Calculated properties

compound; symmetry; case; method; remark; ω_max(Γ) [1/cm]
Sc4SnC2Sb; No. 187; -; r²SCAN; without LO-TO splitting; 548
NbSbP2O10; No. 99; -; r²SCAN; without LO-TO splitting; 1175
KMgAgTe2; No. 119; -; PET-OMAD-S+D3(BJ) (machine-learned potential); without LO-TO splitting; 268
Au4Mg3In5; No. 215; -; PET-OMat-S (machine-learned potential); without LO-TO splitting; 190
MgHfZn4; No. 191; -; GGA-PBEsol; without LO-TO splitting; 276
AgGa3As2S2; No. 115; -; PET-MAD-S 1.6 (machine-learned potential); without LO-TO splitting; 331
MgAg2SnSe4; I-42m; +1% biaxial strain in the (100) plane; HSE; without LO-TO splitting; 279
Au3VTe4; No. 215; -; HSE; without LO-TO splitting; 258
LiO2Cl; No. 63; at 2 GPa; rVV10; without LO-TO splitting; 776
TiCu2Al; Fm-3m; +1.5% uniaxial strain along [110]; r²SCAN; without LO-TO splitting; 305
Ca3Cd6BiSb2; No. 12; -; PET-OMat-S (machine-learned potential); without LO-TO splitting; 194
MgPb4Se2Te3; No. 160; -; r²SCAN; without LO-TO splitting; 264
Rh5Ge3; No. 65; in the Rh5Sn3 lattice; r²SCAN; without LO-TO splitting; 203
BeCdSe2; No. 31; -; HSE; without LO-TO splitting; 520
Ag2CdSiTe4; No. 121; -; GGA-PBEsol; without LO-TO splitting; 343
CoPt2Al4; No. 166; (0001) biaxial strain, ε = +2.4%; r²SCAN; without LO-TO splitting; 351
BaPbCdO2Cl2; No. 8; -; r²SCAN; without LO-TO splitting; 524
SrMg3SnN4; No. 8; (001) biaxial strain, ε = +2.25%; HSE; without LO-TO splitting; 728
ordered Hg0.25Zn0.75S0.75Se0.25; No. 160; -; Stillinger-Weber (force field); without LO-TO splitting; 456
Pt5Cd; No. 123; -; GGA-PBEsol; without LO-TO splitting; 188
KTlI2; No. 160; uniaxial [11-20] strain of +1.5%; SG4; without LO-TO splitting; 105
CdZr2Al; P4/mmm; -; GGA-PBEsol; without LO-TO splitting; 315
Sn2GeS5Se; No. 156; in the Sn2PtS5Se lattice; rVV10; without LO-TO splitting; 328
Cd3SbBr2Cl; No. 6; -; r²SCAN; without LO-TO splitting; 235
CdHgZn6Te8; P3m1; -; Stillinger-Weber (force field); without LO-TO splitting; 275
ordered In0.125Ga0.875Se0.75S0.25; No. 156; uniaxial [11-20] strain of -2%; rVV10; without LO-TO splitting; 308
PdNiAgSn; No. 119; -; GGA-PBEsol; without LO-TO splitting; 193
ordered CdSnS0.5SeTe0.5; No. 25; -; LDA; without LO-TO splitting; 189
Ta3Li2; No. 139; -; HSE; without LO-TO splitting; 411
In3AlO6; R3; -; GGA-PBEsol; without LO-TO splitting; 627
Fe5NiGa2; No. 139; -; GGA-PBEsol; without LO-TO splitting; 310
NaBiZr2O6; No. 44; -; r²SCAN+D3(BJ)-ATM; without LO-TO splitting; 781